We ran r2SCAN on As incorporated on the S sublattice (As$_{S}$) in ordered ZnSe$_{0.5}$S$_{0.5}$ [P-4m2] (1 of 8 replaced) (remark: doubtful) and found that its substitution energy E$_{sub}$ is 2.52 eV. We ran LDA on In incorporated on the Zr sublattice (In$_{Zr}$) (next to 3 S and 3 Se) in ZrSSe [P1] (1 of 12 replaced) (remark: doubtful: it includes the strain energy of another functional's geometry) and found that its substitution energy E$_{sub}$ is 4.08 eV. We ran r2SCAN on O incorporated on the N sublattice (O$_{N}$) (site 6 of 6) in Ta$_{3}$ZrHf$_{2}$N$_{6}$ [P3m1] (1 of 24 replaced) and found that its substitution energy E$_{sub}$ is -0.85 eV. We ran PBEsol on B incorporated on the C sublattice (B$_{C}$) in PdNa$_{2}$C$_{2}$ [P-3m1] (1 of 12 replaced) (remark: doubtful) and found that its substitution energy E$_{sub}$ is 1.57 eV. We ran LDA on Ga incorporated on the Sn sublattice (Ga$_{Sn}$) in a sheet of SnSb$_{2}$Te$_{4}$ (1 of 4 replaced) (remark: doubtful) and found that its substitution energy E$_{sub}$ is 0.56 eV. We ran PBEsol on S substituting for N (site 2 of 3) in Sc3InN4 [Fmmm] (1 in 16) (remark: doubtful: it includes the strain energy of another functional's geometry) and found that its substitution energy E$_{sub}$ is 1.61 eV. When Si incorporated on the P sublattice (Si$_{P}$) in CuAu-ordered GaP$_{0.5}$As$_{0.5}$ (1 of 8 replaced) is calculated with vdW-DF (remark: doubtful: it includes the strain energy of another functional's geometry), the substitution energy E$_{sub}$ is 1.40 eV. We ran PW91 on W substituting for Ta in TaNbC2 [P-6m2] (1 in 8) (remark: doubtful: it includes the strain energy of another functional's geometry) and found that its substitution energy E$_{sub}$ is 1.21 eV. When Al incorporated on the Y sublattice (Al$_{Y}$) in ordered YSc$_{0.5}$Ga$_{0.5}$N$_{2}$ [R-3m] (1 of 8 replaced) is calculated with r2SCAN, the substitution energy E$_{sub}$ is 1.62 eV. We ran PET-OMat-S (machine-learned potential) on Zn incorporated on the Ag sublattice (Zn$_{Ag}$) (site 3 of 3) in Ag$_{3}$Sb [Pmm2] (1 of 24 replaced) and found that its substitution energy E$_{sub}$ is 0.13 eV. When Br incorporated on the P sublattice (Br$_{P}$) in Nb$_{2}$CP MAX phase (1 of 8 replaced) is calculated with PBEsol, the substitution energy E$_{sub}$ is 2.12 eV. We ran PBE on Co incorporated on the Fe sublattice (Co$_{Fe}$) in PdFe [R-3m] (1 of 16 replaced) and found that its substitution energy E$_{sub}$ is 0.02 eV. When Pb incorporated on the Ga sublattice (Pb$_{Ga}$) (4-fold site) in SnGa$_{4}$O$_{8}$ [C2/m] (1 of 8 replaced) is calculated with optB88-vdW, the substitution energy E$_{sub}$ is 3.76 eV. When P incorporated on the Te sublattice (P$_{Te}$) (next to 3 W) in ordered W$_{0.5}$Mo$_{0.5}$STe [P3m1] (1 of 8 replaced) is calculated with MACE-MPA-0+D3(BJ) (machine-learned potential), the substitution energy E$_{sub}$ is -0.42 eV. We ran PET-OMat-S (machine-learned potential) on Cd substituting for In in zinc-blende InSb [F-43m] (1 in 16) and found that its substitution energy E$_{sub}$ is 0.35 eV. When Zn incorporated on the Cu sublattice (Zn$_{Cu}$) in C15b SnCu$_{4}$Mg (1 of 16 replaced) is calculated with PBEsol, the substitution energy E$_{sub}$ is -0.05 eV. We ran PBE on Ge substituting for B in AlBN2 [P3m1] (under -1% of biaxial strain in the (0001) plane, 1 in 9) (remark: doubtful: it includes the strain energy of another functional's geometry) and found that its substitution energy E$_{sub}$ is 3.81 eV. When Sn incorporated on the Zr sublattice (Sn$_{Zr}$) in ZrTiCN [R3m] (1 of 7 replaced) is calculated with MACE-MPA-0 (machine-learned potential), the substitution energy E$_{sub}$ is 5.13 eV. We ran PBEsol+D3 on Al incorporated on the Zn sublattice (Al$_{Zn}$) in ordered Mg$_{0.5}$Zn$_{0.5}$SnO$_{3}$ [R3] (1 of 4 replaced) (remark: doubtful: it includes the strain energy of another functional's geometry) and found that its substitution energy E$_{sub}$ is -2.25 eV. We ran PBE+D3(BJ) on Bi incorporated on the Se sublattice (Bi$_{Se}$) (site 5 of 8) in Mo$_{2}$WTaSe$_{8}$ [P3m1] (1 of 24 replaced) and found that its substitution energy E$_{sub}$ is 1.85 eV. We ran PBEsol on Al incorporated on the Hg sublattice (Al$_{Hg}$) in HgLa [P4/mmm] (+3% biaxial strain in the (001) plane, 1/16 doping) and found that its substitution energy E$_{sub}$ is 0.51 eV. We ran revPBE on Li incorporated on the Be sublattice (Li$_{Be}$) in chalcopyrite BeGeP$_{2}$ (1 of 8 replaced) (remark: doubtful: it includes the strain energy of another functional's geometry) and found that its substitution energy E$_{sub}$ is 1.14 eV. When In incorporated on the W sublattice (In$_{W}$) in a sheet of WSeTe (1 of 12 replaced) is calculated with PBEsol (remark: doubtful), the substitution energy E$_{sub}$ is 3.12 eV. We ran PET-OMAD-S+D3(BJ) (machine-learned potential) on Al incorporated on the Ga sublattice (Al$_{Ga}$) (site 1 of 3) in ordered CuIn$_{0.25}$Ga$_{0.75}$O$_{2}$ [P2/m] (1 of 6 replaced) and found that its substitution energy E$_{sub}$ is -2.72 eV. We ran SevenNet-l3i5 (machine-learned potential) on Si incorporated on the Ga sublattice (Si$_{Ga}$) (site 1 of 4) in Ga$_{2}$InN$_{3}$ [P3m1] (1 of 12 replaced) and found that its substitution energy E$_{sub}$ is -0.72 eV. We ran r2SCAN on Zn incorporated on the Al sublattice (Zn$_{Al}$) in AlAs (1 of 16 replaced) (remark: doubtful) and found that its substitution energy E$_{sub}$ is 1.40 eV. We ran PBEsol on Cu substituting for Ru in RuAl2 [I4/mmm] (1 in 9) (remark: doubtful: it includes the strain energy of another functional's geometry) and found that its substitution energy E$_{sub}$ is 1.80 eV. When K substituting for Rb in vacancy-ordered double perovskite Rb2SnBr6 [Fm-3m] (1 in 8) is calculated with r2SCAN, the substitution energy E$_{sub}$ is 0.22 eV. When Pb incorporated on the Bi sublattice (Pb$_{Bi}$) in demicheleite-(I) (BiSI) (1 of 8 replaced) is calculated with rev-vdW-DF2, the substitution energy E$_{sub}$ is 0.67 eV. When Mg substituting for Si (site 1 of 8) in Ge2Si4C [Cm] (1 in 16) is calculated with PET-OMat-S (machine-learned potential), the substitution energy E$_{sub}$ is 1.62 eV. We ran PBEsol on Ga substituting for Si (site 1 of 5) in GeSi5C5Sn [P3m1] (1 in 15) and found that its substitution energy E$_{sub}$ is 0.25 eV. When In substituting for Zn (site 1 of 2) in 4H-ZnS [P63mc] (1 in 16) is calculated with PET-OMat-S (machine-learned potential), the substitution energy E$_{sub}$ is 1.34 eV.